DFT results

Crystal & Space group & System & Functional & Maximum first-shell bond length around scandium [angstrom] & (V − V$_0$)/V$_0$ [%] \\
\hline
monoclinic ScAg$_3$As$_2$O$_8$ & C2/m, #12 & under an applied pressure of 4 GPa & HSE & 2.094 & -3.954 \\